Compound  System  Method  Remark  Result
methylated amorphous SiO2 (a model of SiOCH), with 2.8 Si-CH3 and 1.4 OH per nm²  reaction C-H* + RuO4 → C-(RuO4·H)* at a full inhibitor layer of HCOOH (bound by HCOOH + OH* → CHO2* + H2O; 1.4 per nm²), 1.45 nm² cell, gas at 10 Pa  transition-state theory on rev-vdW-DF2//r2SCAN+rVV10  not checked against measurements; one patch of a glass that a learned potential made; the slab may have a lower form; with estimated vibrations  decadic logarithm of the rate coefficient in s⁻¹ for reaction out of the adsorbed state at 250 °C 0.3
Ru(0001) (clean surface)  reaction RuO4 → RuO3* + O* at a full inhibitor layer of methanesulfonic acid (bound by MeSO3H → CH3SO3* + ½ H2; 5.7 per nm²), surface cell area 1.57 nm², p = 10 Pa  transition-state theory on rev-vdW-DF2//r2SCAN+rVV10  not checked against measurements; each molecule is taken to wait as the bound ion; from a constrained structure, not a true saddle; includes a rearrangement of the surface; the adsorbed precursor is ionized, so this holds only at about one per cell; the inhibitors move aside, over an unknown barrier; the top may be a constrained point on the way into the layer; with estimated vibrations  decadic logarithm of the rate coefficient in s⁻¹ for reaction out of the adsorbed state at 250 °C -12.5
OH-terminated amorphous HfO2 (6.7 OH nm⁻²)  reaction O-H* + Hf(MeCp)2Me2 → O-Hf(MeCp)Me2* + MeCpH (Hf(MeCp)2Me2 = dimethylbis(methylcyclopentadienyl)hafnium) at a full inhibitor layer of (dimethylamino)trimethylsilane (bound by SiMe3(NMe2) + H* → SiC3H9* + C2H7N; 2.5 per nm²), surface cell area 1.19 nm², p = 10 Pa  transition-state theory on optB88-vdW//r2SCAN+rVV10  not checked against measurements; from a constrained structure, not a true saddle; one patch of a glass that a learned potential made; with estimated vibrations  decadic logarithm of the rate coefficient in s⁻¹ for reaction out of the adsorbed state at 250 °C -24.0
amorphous Al2O3 with 7.2 OH per nm²  reaction Mo(CO)6 → Mo(CO)5* + CO at a full inhibitor layer of 1-octanethiol (bound by OctSH + OH* → C8H17S* + H2O; 4.5 per nm²), less one molecule per cell,, 1.11 nm² cell, gas at 10 Pa  transition-state theory on rev-vdW-DF2//r2SCAN+rVV10  not checked against measurements; from a constrained structure, not a true saddle; one patch of a glass that a learned potential made; the slab has a lower form; with estimated vibrations  decadic logarithm of the rate coefficient in s⁻¹ for reaction out of the adsorbed state at 250 °C -29.4
bare TiN(100) surface  reaction Ru(PhEt)(Et-chd) → Ru(PhEt)* + Et-chd* (Ru(PhEt)(Et-chd) = (1-ethyl-1,4-cyclohexadiene)(ethylbenzene)ruthenium) at a full inhibitor layer of trimethoxy(propyl)silane (bound by Si(nPr)(OMe)3 → SiC5H13O2* + CH3O*; 1.7 per nm²), surface cell area 1.78 nm², p = 10 Pa  transition-state theory on optB88-vdW//r2SCAN+rVV10  not checked against measurements; from a constrained structure, not a true saddle; its electronic state is in doubt; with estimated vibrations  decadic logarithm of the rate coefficient in s⁻¹ for reaction out of the adsorbed state at 250 °C -27.3
amorphous Ta2O5 with 4.7 OH per nm²  reaction Hf(NMe2)4 → HfC8H24N4(H2)* (in which the surface's O-H bond parts, with what it took from the surface in brackets; Hf(NMe2)4 = tetrakis(dimethylamido)hafnium) at a full inhibitor layer of bis(dimethylamino)dimethylsilane (bound by SiMe2(NMe2)2 + H* → SiC4H12N* + C2H7N; 3.1 per nm²), less one molecule per cell,, 1.27 nm² cell, gas at 10 Pa  transition-state theory on HSE06-D3(BJ)//r2SCAN+rVV10  not checked against measurements; a lower path may exist; from a constrained structure, not a true saddle; one patch of a glass that a learned potential made; the slab has a lower form; with estimated vibrations  decadic logarithm of the rate coefficient in s⁻¹ for reaction out of the adsorbed state at 250 °C -0.4
Si(100)-(2×1), with one H on each dimer atom  reaction BCl3 → BCl2* + Cl*, 1.18 nm² cell, gas at 10 Pa  transition-state theory on ωB97M-V//r2SCAN+rVV10  r2SCAN+rVV10 missed its lab check on sticking probabilities; with estimated vibrations  decadic logarithm of the rate coefficient in s⁻¹ for reaction out of the adsorbed state at 250 °C -7.9
Mo(110) (clean surface)  reaction [C4H7O]* + MoCl5 → Cl* + [C4H7O]MoCl4* at a full inhibitor layer of butanal (bound by butanal → C4H7O* + ½ H2; 5.9 per nm²), less one molecule per cell,, surface cell area 1.54 nm², p = 10 Pa  transition-state theory on rev-vdW-DF2//r2SCAN+rVV10  not checked against measurements; each molecule is taken to wait as the bound ion; from a constrained structure, not a true saddle; the adsorbed precursor is ionized, so this holds only at about one per cell; the rate leaves out the wait in a deeper state, so may be far too fast; the top may be a constrained point on the way into the layer; with estimated vibrations  decadic logarithm of the rate coefficient in s⁻¹ for reaction out of the adsorbed state at 400 °C 8.7
bare W(110)  reaction [C4H11O3P]* + Ru(tmm)(CO)3 → [C4H11O3P]Ru(tmm)(CO)2* + CO (Ru(tmm)(CO)3 = tricarbonyl(trimethylenemethane)ruthenium) at a full inhibitor layer of butylphosphonic acid (bound by BuPO3H2 → PC4H10O3* + ½ H2; 5.4 per nm²), less one molecule per cell,, 1.48 nm² cell, gas at 10 Pa  transition-state theory on rev-vdW-DF2//r2SCAN+rVV10  not checked against measurements; a structure isn't fully relaxed; from a constrained structure, not a true saddle; the reference layer relaxed to a lower form; with estimated vibrations  decadic logarithm of the rate coefficient in s⁻¹ for reaction out of the adsorbed state at 250 °C -27.4
amorphous Si3N4 with 4.3×10¹⁴ cm⁻² NH2 and 4.3×10¹⁴ cm⁻² NH  reaction [C2H2N3]* + HfCl4 → Cl* + [C2H2N3]HfCl3 at a full inhibitor layer of 1,2,4-triazole (bound by triazole + NH2* → C2H2N3* + NH3; 3.4 per nm²), surface cell area 1.16 nm², p = 10 Pa  transition-state theory on rev-vdW-DF2//r2SCAN+rVV10  not checked against measurements; its edge-sharing tetrahedra may be unusually reactive; one patch of a glass that a learned potential made; the slab has a lower form; with estimated vibrations  decadic logarithm of the rate coefficient in s⁻¹ for reaction out of the adsorbed state at 250 °C -8.3
bare C54 TiSi2(001) surface  reaction SiMe3(NMe2) → SiMe3* + NMe2* (with further changes of bonds; SiMe3(NMe2) = (dimethylamino)trimethylsilane), surface cell area 1.57 nm², p = 10 Pa  transition-state theory on rev-vdW-DF2//r2SCAN+rVV10  this method missed its lab check on sticking probabilities; includes a rearrangement of the surface; the slab has a lower form  decadic logarithm of the rate coefficient in s⁻¹ for reaction out of the adsorbed state at 250 °C 4.1
Cu(111) (clean surface)  reaction [C5H9O2]* + HfCp(NMe2)3 → NMe2* + [C5H9O2]Hf(C5H5)(NMe2)2* (HfCp(NMe2)3 = (cyclopentadienyl)tris(dimethylamido)hafnium) at a full inhibitor layer of pivalic acid (bound by tBuCOOH → C5H9O2* + ½ H2; 3.4 per nm²), less one molecule per cell,, surface cell area 1.48 nm², p = 10 Pa  transition-state theory on rev-vdW-DF2//r2SCAN+rVV10  not checked against measurements; a lower path may exist; with estimated vibrations  decadic logarithm of the rate coefficient in s⁻¹ for reaction out of the adsorbed state at 250 °C -3.5
amorphous Si2N2O with 1.7 NH2, 3.4 OH and 3.4 NH per nm²  reaction N-H* + HfCl4 → N-HfCl3* + HCl, 1.18 nm² cell, gas at 10 Pa  transition-state theory on optB88-vdW//r2SCAN+rVV10  r2SCAN+rVV10 missed its lab check on sticking probabilities; a lower path may exist; includes a surface proton's move; its edge-sharing tetrahedra may be unusually reactive; one patch of a glass that a learned potential made; the slab has a lower form; with estimated vibrations  decadic logarithm of the rate coefficient in s⁻¹ for reaction out of the adsorbed state at 250 °C -2.9
amorphous TiO2 with 4.1 OH per nm²  reaction O-[C3H9Si]* + Ti(NMe2)4 → O-Ti(NMe2)3* + [C3H9Si]NMe2 (Ti(NMe2)4 = tetrakis(dimethylamido)titanium) at a full inhibitor layer of (dimethylamino)trimethylsilane (bound by SiMe3(NMe2) + H* → SiC3H9* + C2H7N; 3.4 per nm²), less one molecule per cell,, 1.46 nm² cell, gas at 10 Pa  transition-state theory on rev-vdW-DF2//r2SCAN+rVV10  not checked against measurements; one patch of a glass that a learned potential made; with estimated vibrations  decadic logarithm of the rate coefficient in s⁻¹ for reaction out of the adsorbed state at 250 °C -11.3